Computed values

Within PET-OMat-S (machine-learned potential), MnPd4Ni3 (space group I4/mmm) is found to have a VRH shear modulus G of 62.63 GPa, an E_Hill of 165.5 GPa, an elastic constant C11 of 215.3 GPa, an elastic constant C12 of 117.5 GPa, an elastic constant C13 of 134.9 GPa and an elastic constant C33 of 183.8 GPa.
Ni2Pd3Au (space group Cmmm) was studied in DFT-PBEsol, where its net magnetization equals 0.36 μB per atom.
CdPbZr6 (space group P4/mmm) (superlattice period 1 + 1) was studied in BLYP, where its average DOS within approximately ±0.4 eV of the Fermi level equals 1.053 states/eV per atom.
TiNbC (space group P3m1) (superlattice period 3 + 3) was studied in PBEsol+D3(BJ)-ATM, where its ΔE_f equals -0.59 eV per atom.
MgZr2 (space group R-3m) was studied in hybrid DFT (HSE06), where its calculated energy gap equals 0.00 eV.
In2GaAlSb2As2 (space group Cm) (superlattice period 4 + 4) was studied in PET-OMAD-S (machine-learned potential), where its ΔE_f equals -0.15 eV per atom.
Within hybrid DFT (HSE06), TiAg (space group Pmma) is found to have a net magnetization of 0.80 μB per atom.
Cs2LaScCd2S6 (space group C2/m) (superlattice period 1 + 1) was studied in DFT-PBEsol, where its photon energy at which the absorption coefficient reaches 10 μm⁻¹ equals 2.766 eV, its 589 nm reflectivity equals 21.66 %, its n at 589 nm equals 2.741, its extinction coefficient at 589 nm equals 0.000, its n at 193 nm equals 1.986 and its extinction coefficient at 193 nm equals 1.601.